{"compound": "Zr5CN4", "space_group": "R-3m, No. 166", "method": "PET-MAD-S 1.6 (machine-learned potential)", "elastic modulus C44 [GPa]": 168.7, "Poisson's ratio from the Hill-averaged bulk and shear moduli": 0.228, "polycrystalline longitudinal sound velocity [km/s]": 7.566, "aggregate shear-wave velocity V_S [km/s]": 4.493, "θ_D^el [K]": 640.8}
{"compound": "gallium(II) sulfide", "system": "2D form", "method": "PBE0@PBE", "ionization energy [eV]": 7.14}
{"compound": "Pd3Ag3Sn2", "space_group": "Pmm2, No. 25", "system": "-0.8% biaxial strain in the (100) plane", "method": "r2SCAN", "near-Fermi-level density of states (DOS, window half-width ≈ 0.2 eV) [states/eV per atom]": 0.375, "total energy per atom referenced to zero strain [meV per atom]": 1.092, "mean biaxial stress (tension positive) [GPa]": -1.310}
{"compound": "TiTaNb2N4", "space_group": "P3m1, No. 156", "system": "+1.5% biaxial strain in the (0001) plane", "method": "PBEsol", "V/N [Å³/atom]": 10.4}
{"compound": "WMoSe4", "system": "2D form", "method": "PBE", "ionization energy [eV]": 5.21}
{"compound": "LaPbAlNbO6", "space_group": "F-43m, No. 216", "method": "PBE", "near-Fermi-level density of states (DOS, window half-width ≈ 0.2 eV) [states/eV per atom]": 0.548}
{"compound": "rutile zinc fluoride", "system": "+1.6% biaxial strain in the (001) plane", "method": "PBE", "lattice parameter a [Å]": 4.880, "cell parameter along the c axis [Å]": 3.141, "D_calc [g cm⁻³]": 4.590, "average nearest-neighbor distance [Å]": 2.068, "shortest center-to-vertex distance in the F coordination polyhedron [Å]": 2.068, "maximum distance from F to its first-shell neighbors [Å]": 2.105, "lab value": "unstrained ZnF2 (rutile, P42/mnm): a = 4.703, c = 3.134 Å; unstrained ZnF2 (tetragonal, P42/mnm): density 4.9 g/cm³"}
{"compound": "Ag9InSbBi", "space_group": "P3m1", "method": "PBE", "enthalpy of formation [eV per atom]": 0.02}
{"compound": "KScSn2O6", "space_group": "Amm2, No. 38", "method": "PET-OMat-S (machine-learned potential)", "V/N [Å³/atom]": 13.8}
{"compound": "hexagonal Ni2In", "space_group": "P63/mmc", "system": "at 6 GPa", "method": "RPBE", "remark": "doubtful", "near-Fermi-level density of states (DOS, window half-width ≈ 0.2 eV) [states/eV per atom]": 0.631}
{"compound": "Sc2TaNbO8", "space_group": "Pnc2", "method": "LDA", "directionally averaged hole effective mass (harmonic mean) [m0]": 1.902}
{"compound": "mercurous sulfate", "space_group": "P2/c, No. 13", "system": "-2% biaxial strain in the (001) plane", "method": "r2SCAN+D3(BJ)", "calculated electronic band gap [eV]": 2.42}